Simulation summary

formula; case; method; remark; result
reactant complex of the gas-phase protolysis Pt(CH3)(cod)F + HF → Pt(cod)F2 + CH4; "singlet; cod: 1,5-cyclooctadiene"; PW6B95-D3(BJ)//ωB97X-D3(BJ); not checked against measurements; relative enthalpy at 298 K (vs. separated reactants) -61.5 kJ mol⁻¹
Sr-doped polar orthorhombic Hf0.5Zr0.5O2 (Pca2₁) with Sr on 3.12% of cation sites and charge-compensating vacancies on 1.56% of O sites; (001) thin film, in-plane biaxial strain 0%, one Zr16Hf15SrO63 quasirandom supercell, homogeneous ferroelectric switching along the Pbcm path in which O²⁻ penetrates the cation planes; r2SCAN; "the same calculation in r2SCAN+rVV10 missed its lab check; real films switch at far lower fields"; "E_c,int from the path's maximum slope, forward direction 17.5 MV/cm; E_c,int from the path's maximum slope, backward direction 17.9 MV/cm"
Al(CH3)2* + NiCl2* → Al(CH3)2Cl* + NiCl* on NiAl(100) (Al termination); -; harmonic transition-state theory on RPBE//rev-vdW-DF2; "close to its periodic image, so may depend on the cell's size; further bonds break past the saddle"; "log10 of the forward rate constant in site⁻¹ s⁻¹ at 200 °C and unit coverages 6.6; log10 of the forward rate constant in site⁻¹ s⁻¹ at 300 °C and unit coverages 7.7; log10 of the forward rate constant in site⁻¹ s⁻¹ at 400 °C and unit coverages 8.4; log10 of the reverse rate constant in s⁻¹ at 300 °C, per site at unit coverages 8.4"
near-interfacial V_O defect with one S atom added, a-HfO2 on a-SiO2; z = 0.3 Å into amorphous HfO2, with z = 0 at interface 1; HSE06; "one site in one model; a lower structure may be missing; includes a wider rearrangement of the stack; not checked against measurements"; binding energy of S relative to a free S atom (positive if bound), charge state +2 before and after binding 1.65 eV
the gas-phase protolysis PtH2(MeCp)(CH3) + H2 → PtH3(MeCp) + CH4; -; PBE0-D3(BJ)//ωB97X-D3(BJ); "the same calculation in ωB97M-V missed its lab check on activation energies; part of the path wasn't followed, so the barrier may be higher"; singlet TS enthalpy relative to isolated reactants (T = 298 K) 168.6 kJ mol⁻¹
initially adsorbate-free Al(111) slab with H added at an areal density of 3.6 nm⁻²; recoil ejection of AlH from the surface, COM kick to AlH along the outward normal, E_recoil = 3.645 eV, 6 Al-Al bonds to slab, group's Al at depth 1.61 Å from topmost atom, A_cell = 0.83 nm², T = 0 K, one run; r2SCAN molecular dynamics; -; vertical displacement of AlH at 114.55 fs 3.51 Å
amorphous InGaZnO4 with 6.9 OH per nm²; "surface Ga atom (bonded to 4 O; 4.7 Å below the adsorbate-free surface's top heavy atom) beside the adsorbed product of the step O-H* + O-AlCl2* → (O)2AlCl* + HCl (earlier: AlCl3 monomer binds at O-H and loses Cl as HCl), coverage 0.86 per nm²"; PBEsol ΔSCF on r2SCAN+rVV10 geometries; "its lab check passed, but had no case like this; one small patch, and a learned potential made the glass; the surface is metastable, as it has a lower form; its calibration, in a metal, may not carry over; the product may have lower forms"; Ga 2p3/2 BE (vs. E_vac of the adsorbate-free surface, one-point calibration to experiment) 1121.33 eV
gallium zinc oxide (amorphous, 1 Ga per 5 Zn); O atom (neighbours Zn at 1.96 Å (which has 4 O), Zn at 1.96 Å (4 O), Zn at 2.01 Å (4 O), Zn at 2.02 Å (4 O)), pristine structure from quench run 7; r2SCAN ΔSCF; "not checked against measurements; a learned potential made the glass"; E_B(O 1s) − ⟨E_B(O 1s, defect-free film)⟩ -0.54 eV